Simulation summary

Calculations on Mg₃PAs (space group Cmme) with HSE06 yield a calculated minimum direct band gap of 1.283 eV.

With HSE06@PBE, we obtain for BiSr₂AsO₆ (space group I4/m) ((001) plane strained biaxially by -3%) a calculated minimum direct band gap of 3.725 eV.